an isolated Sn adatom on clean β-Si₃N₄(0001) (no reaction with the surface) was studied in r²SCAN+rVV10 (remark: this method missed its lab check; the surface is metastable, as it has a lower form), where its binding energy relative to the free atom (positive = bound) equals 4.01 eV.